Calculated properties

rearranged amorphous Si₃N₄ with NH₂ and NH groups, recoil ejection of NH from the surface, COM kick to NH along the outward normal, E_recoil = 10.53 eV, 2 N-Si bonds to slab, group's N at depth 2.12 Å from topmost atom, A_cell = 1.16 nm², T = 0 K, one run by r²SCAN molecular dynamics (remark: a learned potential made the glass) -> backward pull on the NH unit 57.8 fs into the trajectory 0.40 eV/Å, backward pull on the NH unit 72.8 fs into the trajectory 0.20 eV/Å, backward pull on the NH unit 87.8 fs into the trajectory 0.14 eV/Å